| formula | symmetry | theory | result |
|---|---|---|---|
| monoclinic PtAgF6 | C2/m, no. 12 | r²SCAN shifted to the HSE06 gap | long-wavelength limit of the optical refractive index n_∞ 2.39; electronic part of the relative permittivity (ε_el) 5.72; zero-frequency electronic birefringence Δn(0) 0.847; Δn at 589 nm 0.950; photon energy at which the direct absorption coefficient reaches 1 μm⁻¹ 1.54 eV; computed onset–gap separation (E_onset − E_gap) 0.01 eV |
| monoclinic NpRb2CsF6 | C2/m, no. 12 | hybrid DFT (HSE06) | computed band gap E_g 2.1 eV |
| triclinic C6H16N2S4W | P-1, no. 2 | r²SCAN+rVV10 | E_coh (SOC) 4.20 eV atom⁻¹ |
| K3La2YSe6 | C2/m | hybrid DFT (HSE06) | computed smallest direct gap 3.22 eV; computed electronic band gap E_g with SOC included 2.77 eV; computed lowest direct energy gap with spin–orbit effects 3.20 eV |
| Cu2CdSiSe2S2 | Fmm2 | DFT (r2SCAN) | elastic tensor component C11 118 GPa; elastic tensor component C12 42.0 GPa; elastic tensor component C13 62.4 GPa; elastic tensor component C22 130 GPa; elastic tensor component C23 58.2 GPa; elastic tensor component C33 91.1 GPa |
| monoclinic NpLi2Cs2Se4 | C2/m, no. 12 | r²SCAN+rVV10 | Se 4p-band center vs. VBM (occupied states) -1.39 eV |
| olivine-type Ca2SiSe4 | - | r²SCAN+rVV10 | shortest Si–Se distance 2.26 Å; shortest Ca–Se distance 2.89 Å |
| tetragonal MoFeSbO6 | P42nm, no. 102 | r²SCAN+U | absolute local spin moment on Fe including SOC 3.39 μ_B; absolute local spin moment on Mo including SOC 0.57 μ_B |